DFT results

At the HSE12+SOC level, hexagonal scandium monoselenide (P-6m2) shows a calculated electronic band gap of 0.00 eV.

At the DFT-LDA level, monoclinic sodium hydrosulfide (P2_1/m) (remark: without LO-TO splitting) shows a highest-frequency Γ mode without LO–TO splitting of 2456 cm-1.

At the HSE06 hybrid DFT level, tetragonal TiCuGa2 (P4/mmm) shows a minimum optical phonon frequency ω_min at the Γ point (imaginary modes negative) of 128.8 cm-1.

According to rVV10, Bi4Te4I3Cl (Cm) has a heat of formation of -0.56 eV/atom.

According to HSE06+BSE, rhombohedral Na2MgC2O6 (R-3m) has a binding energy of the first direct exciton of 2.301 eV and a n at 589 nm including e–h interaction of 1.642. In experiments on Na2MgC2O6 (R-3), the refractive index is 1.594 (at 589 nm, in the basal plane).

According to DFT (PBEsol), monoclinic BaSrPtI (P2_1/m) has a calculated density of 6.762 g/cm^3, an average nearest-neighbor distance ⟨dNN⟩ of 3.167 Å, a lattice parameter a of 6.379 Å, a unit cell dimension b of 4.551 Å, a unit-cell parameter c of 9.386 Å and an angle β between the conventional lattice vectors a and c of 99.67 deg.

At the DFT (PBEsol) level, monoclinic KTlPdClBr3 (Pm) shows an incompressibility of 14 GPa.

At the r2SCAN meta-GGA level, trigonal TaNbSiC3 (P3m1) shows a heat of formation of -0.05 eV/atom.

At the DFT (PBEsol) level, trigonal Zn3Se2Te (P3m1) shows an elastic-constant Debye temperature TD of 254.4 K.

According to PET-OMAD-S+D3(BJ) (machine-learned potential), tetragonal TiGeO4 (I-4m2) has an average volume per atom of 10.9 Å³/atom.

According to DFT (PBEsol), orthorhombic HfZr2TiN4 (Pmmm) (remark: without LO-TO splitting) has a highest-frequency Γ mode without LO–TO splitting of 592 cm-1.

According to MACE-MPA-0 (machine-learned potential), monoclinic BiAlPAs (Cc) has a minimum optical phonon frequency ω_min at the Γ point (imaginary modes negative) of 31.00 cm-1.

According to PET-MAD-S 1.6 (machine-learned potential), orthorhombic Ti2MoAl3 (Cmmm) has an average volume per atom of 15.7 Å³/atom.

According to LC-ωPBE, monoclinic MgMn3SeTe3 (C2) has a net magnetization of 0.00 Bohr magnetons per atom.

At the DFT (PBEsol) level, orthorhombic HfV3CN2 (Imm2) shows an electrical resistivity at 300 K of 72.3 μΩ cm.

At the DFT (PBEsol) level, MgNdPtGe2 (I-4m2) shows a DOS near EF (about ±0.2 eV) of 1.337 states/eV per atom, a spin polarisation near the Fermi level of 78.86 % and a maximum site-projected spin moment of 3.252 μ_B.

At the r2SCAN meta-GGA level, trigonal NiCu2 (P-3m1) (uniaxial [11-20] strain of +2.25%, laterally clamped) shows an average nearest-neighbor distance ⟨dNN⟩ of 2.489 Å, a shortest Ni nearest-neighbour distance of 2.489 Å and a d_max from Ni to its first coordination shell of 2.549 Å.

At the WC level, Mo3AlGa2Sb3 (Fmm2) (-2.4% biaxial strain in the (100) plane) shows a DOS near EF (about ±0.2 eV) of 0.129 states/eV per atom.

According to PET-OMat-S (machine-learned potential), BeZn3S4 (R3m) (+0.8% uniaxial strain along [1-100]) has an energy relative to the unstrained structure of 0.360 meV atom⁻¹ and a uniaxial stress (tension positive) of 0.778 GPa.

At the HSE12s level, K2SrSnTe4 (I-42m) shows a calculated electronic band gap of 1.79 eV.

At the HSE06 hybrid DFT level, orthorhombic Na3HF2 (Immm) shows a calculated direct band gap of 6.897 eV.

According to r2SCAN meta-GGA, monoclinic Ru4CoNi5 (P2/m) has a calculated electronic band gap of 0.00 eV.

At the DFT-LDA level, tetragonal RbKTe (P4/nmm) (remark: doubtful: it includes the strain energy of another functional's geometry) shows a heat of formation of -1.08 eV/atom.

According to WC, monoclinic GaAl3As3Sb (Cm) has an electron effective mass of 0.26 m_0.